Calculated properties

Q: What does r²SCAN give for the (10-14) facet of iron aluminum nitride Fe3Al7N10 (R3m) (remark: may be polar)?
A: The surface energy is 2.20 J/m².

Q: What does r²SCAN give for the (10-10) surface of ScZr4Os5 (R-3m)?
A: The surface energy is 2.83 J/m².

Q: What does r²SCAN give for the (21-31) facet of lead molybdenum oxide PbMo6O12 (R-3) (remark: perhaps lowered by a distortion)?
A: The surface energy is 0.62 J/m².

Q: What does r²SCAN give for Os8Al4Ge3Si6 (211) (C2/c)?
A: The surface energy is 2.31 J/m².

Task: estimate the r²SCAN result for the (130) facet of Na-Ga-Al-Sn compound Na2GaAlSn4 (P21) (remark: may be polar).
Answer: surface energy 0.60 J/m²

Q: What does r2SCAN+U give for the (111) facet of platinum titanium oxide Pt2TiO6 (P42/mnm) (remark: may be polar)?
A: The surface energy is 1.68 J/m².

Q: What does r²SCAN give for the (201) surface of Nb5TcNi2B6 (Cm) (no spin)?
A: The surface energy is 3.23 J/m².

Q: What does r2SCAN+rVV10 give for the (-111) facet of silver magnesium cadmium iodide Ag2Mg5Cd3I18 (P1)?
A: The surface energy is 0.23 J/m².

Q: What does r²SCAN give for the (100) facet of rhenium ruthenium boride ReRuB (Cmmm) (remark: perhaps lowered by a distortion)?
A: The surface energy is 1.35 J/m².

Task: estimate the r²SCAN result for the (10-1) surface of Sc6SiS5 (C2/m).
Answer: surface energy 0.69 J/m²

Q: What does r2SCAN+rVV10 give for the (102) surface of CdZn3Se4 (I-42m)?
A: The surface energy is 0.52 J/m².

Task: estimate the GGA-PBEsol result for the (102) facet of Re-Ru-Al compound ReRuAl (P4mm).
Answer: surface energy 2.88 J/m²